DFT results

K$_{7}$AsTe$_{2}$ [C2/m] / PBE / enthalpy of formation -0.7 eV/atom
(HClO)2(Cl2) [P21/c] / r²SCAN+D4 / enthalpy of formation -0.4 eV/atom
Pt$_{2}$Cd$_{2}$O$_{7}$ [Fd-3m] / r²SCAN / enthalpy of formation -0.9 eV/atom
Ru$_{2}$LaRbO$_{6}$ [R32] / r²SCAN / enthalpy of formation -1.9 eV/atom
LaO$_{2}$ [C2/m] / r²SCAN / enthalpy of formation -3.0 eV/atom
Li5Cu3S4 [Pm] / r²SCANh / enthalpy of formation -1.0 eV/atom
potassium hexabromoplatinate (K$_{2}$PtBr$_{6}$) [P2$_{1}$/c] / r²SCAN+D3 / enthalpy of formation -1.2 eV/atom; vs observed: K2PtBr6 (Fm-3m): formation enthalpy = -1040 kJ/mol (single crystal, 298 K)
Cr$_{2}$MnNiO$_{6}$ [R3] / PBE / enthalpy of formation -1.6 eV/atom
Ra2LaBiO6 [R-3] / r²SCANh / enthalpy of formation -2.5 eV/atom
RuCuLiF$_{6}$ [C2] / r²SCAN+rVV10 / enthalpy of formation -2.2 eV/atom
VSiC$_{2}$ [R-3m] / r²SCAN / enthalpy of formation 0.1 eV/atom
FeMn$_{2}$O$_{3}$ [C2/c] / r²SCAN+U / enthalpy of formation -1.8 eV/atom
ReOsIr2 [Cmcm], no spin / PBE / enthalpy of formation -0.2 eV/atom
VBrCl$_{2}$ [C2/m] / r²SCAN+U / enthalpy of formation -1.3 eV/atom
NiSr$_{2}$O$_{2}$Cl$_{2}$ [I4/mmm] / r²SCAN / enthalpy of formation -2.4 eV/atom
Ca$_{2}$P$_{2}$Se$_{6}$ [P2$_{1}$/c] / r²SCAN+rVV10 / enthalpy of formation -1.1 eV/atom
Au$_{4}$CsSb$_{2}$ [Cmmm] / r²SCAN+rVV10 / enthalpy of formation -0.2 eV/atom
LaOs2Si2 [I4/mmm] / r²SCAN / enthalpy of formation -0.5 eV/atom
TaMgBaN$_{3}$ [I4mm] / r²SCAN / enthalpy of formation -1.3 eV/atom
CaCu5-type Cu$_{5}$Gd / PBE / enthalpy of formation -0.2 eV/atom
Li2AgF4 [Aea2] / r²SCAN / enthalpy of formation -2.3 eV/atom
U5Ni3C [Ama2] / r²SCAN / enthalpy of formation 0.0 eV/atom
OsTa$_{2}$ [I4/mcm] / r²SCAN / enthalpy of formation -0.1 eV/atom
PtPb2 [I4/mmm] / r²SCAN / enthalpy of formation -0.1 eV/atom
CaFe2PdO6 [C2/c] / r²SCAN / enthalpy of formation -1.7 eV/atom
Tc$_{2}$LaLiO$_{6}$ [Pmc2$_{1}$] / PBEsol / enthalpy of formation -2.1 eV/atom
VSiF$_{6}$ [Fm-3m] / r²SCAN / enthalpy of formation -3.3 eV/atom
SnCsBrCl$_{2}$ [P4/mbm] / HSEsol / enthalpy of formation -1.5 eV/atom
Lu3BeSiAsS6 [P63] / r²SCANh / enthalpy of formation -1.6 eV/atom
Mg2MnZn [F-43m] / r²SCAN / enthalpy of formation 0.0 eV/atom
Ra2PbWO6 [C2/m] / r²SCAN / enthalpy of formation -2.5 eV/atom
AuLu$_{16}$Li$_{15}$O$_{32}$ [Pmm2] / HSE06 / enthalpy of formation -3.0 eV/atom